Simulation summary

formula  symmetry  method  remark  highest optical phonon frequency at Γ [cm-1]
Ta5Mo  C2/m  DFT (PBEsol)  without LO-TO splitting  208